Calculated properties

Cs2SiCl4Br2 [I4/mmm] | DFT-PBEsol | formation energy -1.57 eV per atom